First-principles data

When H_i defect in amorphous In-Al-Zn oxide, cation ratio In:Al:Zn = 3:1:2 (average of all samples) is calculated with HISS (remark: a learned potential made the glass; the activation energy is too high, to judge by measurements on In-Ga-Zn oxides), the activation energy for long-range migration out of the deepest trap site, charge +1 is 1.44 eV.